DFT results

1. Ag7TaO6 in R3, #146: OFR2 calculated smallest valence-to-conduction band gap at the same k-point 0.694 eV
2. MgLa3O in Pm-3m: DFT (r2SCAN) K0 58 GPa
3. Cu2MgI4 in I-42m: HISS direction-averaged hole mass mh (harmonic mean) 0.647 m₀
4. RbK2CuSe2 in I4/mmm, #139: DFT (PBEsol) calculated E_gap 1.5 eV